CdGd3O [R-3m], -3% uniaxial strain along [0001], other dimensions held
functional: HSE06
calculated energy band gap: 0.00 eV

ZrHf2SiC4 [R3m]
functional: HSE06
calculated energy band gap: 0.00 eV